## reaction Ru(PhEt)(chd)* → Ru(PhEt)* + chd* on Ru(10-15), PhEt: ethylbenzene, chd: 1,3-cyclohexadiene
harmonic transition-state theory on RPBE//rev-vdW-DF2 results
log10 of the backward rate constant in site⁻¹ s⁻¹ at 300 °C and unit coverages: -0.2
log10 of the reactive uptake coefficient per gas-surface collision at T = 300 °C: 0.0